Computed values

1. amorphous HfO2 with 6.7 OH per nm², methoxo(methyl)bis(methylcyclopentadienyl)hafnium adsorbed, 1.19 nm² cell: optB88-vdW//r2SCAN+rVV10 (remark: not checked against measurements; one patch of a glass that a learned potential made) molecular adsorption energy, E(surface + molecule) − E(surface) − E(molecule) -1.71 eV
2. TiN(111) covered by a complete O layer continuing the N sublattice, with H on one third of the O atoms, bis(cyclopentadienyl)ruthenium adsorbed, 0.93 nm² supercell: r2SCAN+rVV10 (remark: not checked against measurements) molecular adsorption energy, E(surface + molecule) − E(surface) − E(molecule) -0.96 eV
3. a-Si₃N₄ surface bearing 4.3 NH₂ groups and 4.3 NH groups per nm², RuO4 adsorbed on a full inhibitor layer of acetylacetone (enol) (bound by Hacac + NH2* → C5H7O2* + NH3; 3.4 per nm²), 1.16 nm² supercell: optB88-vdW//r2SCAN+rVV10 (remark: not checked against measurements; one patch of a glass that a learned potential made; the slab has a lower form) molecular adsorption energy, E(surface + molecule) − E(surface) − E(molecule) -0.56 eV
4. bare copper(111), hexamethyldisilazane adsorbed, 0.88 nm² supercell: RPBE//r2SCAN+rVV10 (remark: not checked against measurements; crowded by its periodic images) molecular adsorption energy, E(surface + molecule) − E(surface) − E(molecule) 0.57 eV
5. bare tungsten(110), H2 adsorbed on a full inhibitor layer of benzaldehyde (bound by benzaldehyde → C7H5O* + ½ H2; 2.0 per nm²), 1.48 nm² supercell: RPBE//r2SCAN+rVV10 (remark: r2SCAN+rVV10 missed its lab check on layers' densities and losses) molecular adsorption energy, E(surface + molecule) − E(surface) − E(molecule) 0.12 eV
6. bare ruthenium(0001), bis(dimethylamino)dimethylsilane adsorbed, 1.01 nm² supercell: rev-vdW-DF2//r2SCAN+rVV10 (remark: this method missed its lab check on desorption) molecular adsorption energy, E(surface + molecule) − E(surface) − E(molecule) -1.63 eV
7. amorphous SiO₂ with 4.1 OH/nm², bis(ethylcyclopentadienyl)ruthenium adsorbed on a full inhibitor layer of bis(dimethylamino)dimethylsilane (bound by SiMe2(NMe2)2 + H* → SiC4H12N* + C2H7N; 2.1 per nm²), less one molecule per cell,, 1.45 nm² supercell: r2SCAN+rVV10 (remark: not checked against measurements; one patch of a glass that a learned potential made; the reference layer relaxed to a lower form; the slab has a lower form) molecular adsorption energy, E(surface + molecule) − E(surface) − E(molecule) -0.98 eV
8. bare Co(0001), tetrakis(dimethylamido)hafnium adsorbed on a full inhibitor layer of acetic acid (bound by AcOH → C2H3O2* + ½ H2; 6.8 per nm²), 1.47 nm² cell: optB88-vdW//r2SCAN+rVV10 (remark: not checked against measurements) molecular adsorption energy, E(surface + molecule) − E(surface) − E(molecule) -0.82 eV